First-principles data

We ran r2SCAN on VSi2 (space group P6222, No. 180) (C40, [-12-1-3](11-21) shear, all other σij = 0) and found that its d(V–Si) of the most stretched bond at shear strain γ = 0% is 2.600 angstrom, its d(V–Si) of the most stretched bond at shear strain γ = 1.4% is 2.615 angstrom, its d(V–Si) of the most stretched bond at shear strain γ = 3.5% is 2.640 angstrom, its d(V–Si) of the most stretched bond at shear strain γ = 7% is 2.688 angstrom, its d(V–Si) of the most stretched bond at shear strain γ = 10.5% is 2.743 angstrom and its d(V–Si) of the most stretched bond at shear strain γ = 14% is 2.809 angstrom.